Calculated properties

| compound | symmetry | system | theory | remark | result |
|---|---|---|---|---|---|
| Sc7GaN8 | P4/mmm | - | r2SCAN meta-GGA | - | me* 0.25 m0 |
| Se5S3 | P1 | at 6 GPa | M05-2X | - | calculated band gap Eg 4.15 eV |
| molybdenum diselenide | P4_2/mnm | - | DFT-LDA | - | electronic density of states near the Fermi level (within about 0.2 eV) 0.743 states/eV per atom |
| Sr3AsFBr2 | P4/mmm | - | HSE06 hybrid DFT | - | average volume per atom 32.7 Å³ per atom |
| CuPN2 | I-42d | +2.4% uniaxial strain along [001], other dimensions held | TM | - | calculated band gap Eg 1.88 eV |
| TaPSe | Immm | - | HSE06 hybrid DFT | - | average volume per atom 17.2 Å³ per atom |
| Mg2Pb4Se5Te | P3m1 | - | MGGAC | doubtful | me* 0.54 m0 |
| MoVS4 | P-6m2 | - | SCAN | - | electronic density of states near the Fermi level (within about 0.2 eV) 0.153 states/eV per atom; spin polarization P close to the Fermi level -71.44 %; maximum local spin moment 1.004 μ_B |
| CsKHgSe2 | I-4m2 | - | PBEsol+D3(BJ) | - | calculated band gap Eg 0.00 eV |
| CaCo2Si2 | I4/mmm | +3% uniaxial strain along [110], other dimensions held | BEEF-vdW | - | electronic density of states near the Fermi level (within about 0.2 eV) 0.536 states/eV per atom; elastic strain energy 9.538 meV atom⁻¹; uniaxial stress (tension positive) 6.364 GPa |
| K2InGaH4 | Amm2 | - | GGA-PBEsol | - | bulk elastic modulus 18 GPa |
| TaWGe2Si2 | Cmmm | - | PET-OMAD-S (machine-learned potential) | - | bulk elastic modulus 182 GPa |
| B4P2AsSb | Amm2 | - | HSE12 | - | calculated minimum direct band gap 1.639 eV |
| ScAuPtZn | F-43m | - | HSE06 hybrid DFT | - | calculated band gap Eg 0.00 eV |
| LaMn2AlGaC | P4mm | - | r2SCAN meta-GGA | doubtful | softest optical mode frequency at q = 0 (negative if unstable) 142.5 cm^-1 |
| K3ZnF6 | P-1 | +3% biaxial strain in the (001) plane | GGA-PBEsol | without LO-TO splitting | top zone-centre optical mode 437 cm^-1 |
| La2GaAl2Ge | P-6m2 | - | DFT-LDA | doubtful: it includes the strain energy of another functional's geometry | formation enthalpy -0.65 eV atom⁻¹ |
| copper metasilicate | Pmma | -1.5% uniaxial strain along [010] | rev-vdW-DF2+U | not the ground state | net spin moment 0.20 μ_B/atom |
| K2BaSnI6 | R3 | +1.6% uniaxial strain along [11-20] | MACE-MPA-0 (machine-learned potential) | - | elastic strain energy 0.411 meV atom⁻¹; uniaxial stress (tension positive) 0.164 GPa |
| Ba4SiGeTe4Se4 | Pm | - | GGA-PBEsol | - | average volume per atom 32.6 Å³ per atom |
| AgHg2InSe2S2 | Cm | - | GGA-PBEsol | - | average volume per atom 26.2 Å³ per atom |
| Mg2Cd3HgS6 | P3m1 | - | HSE06 hybrid DFT | - | calculated band gap Eg 1.90 eV |
| Cd5SeTe4 | R3m | - | r2SCAN0 | - | average volume per atom 33.5 Å³ per atom |
| Pb2GeSn | R-3m | - | GGA-PBEsol | - | average volume per atom 34.8 Å³ per atom |
| NbCu | Cmcm | - | GGA-PBEsol | - | electronic density of states near the Fermi level (within about 0.2 eV) 0.682 states/eV per atom; Hill-averaged shear modulus GH 46.81 GPa; E_VRH 129.3 GPa; direction-averaged Drude plasma frequency 5.456 eV; direction-averaged resistivity scaling figure of merit (ρ0λ) 8.725 10⁻¹⁶ Ω m²; Poisson's ratio (Hill) 0.381 |
| FrRuF6 | R-3 | - | GGA-PBEsol | doubtful | average volume per atom 19.0 Å³ per atom |
| Ca2InNi2 | Immm | - | BEEF-vdW | without LO-TO splitting | top zone-centre optical mode 187 cm^-1 |
| Ag2Cu5Al | I4/mmm | - | MACE-MPA-0 (machine-learned potential) | - | Hill-averaged shear modulus GH 41.56 GPa; E_VRH 111.6 GPa; single-crystal elastic constant C11 186.6 GPa; single-crystal elastic constant C12 59.64 GPa; single-crystal elastic constant C13 106.6 GPa; single-crystal elastic constant C33 144.3 GPa |
| Ga3Al3P4As2 | P3m1 | - | GGA-PBEsol | - | me* 0.35 m0 |
| Ca2SnSe2S | Imm2 | - | B3LYP | doubtful: it includes the strain energy of another functional's geometry | mixing enthalpy with respect to Immm Ca2SnS3 and Immm Ca2SnSe3 7.818 meV atom⁻¹ |
| LaYO2H2 | P-4m2 | 1 + 1 superlattice | DFT-LDA | - | average volume per atom 13.0 Å³ per atom |
| Cr2InB2 | Cmmm | - | GGA-PBEsol | - | Debye temperature ΘD from the average sound velocity 543.4 K |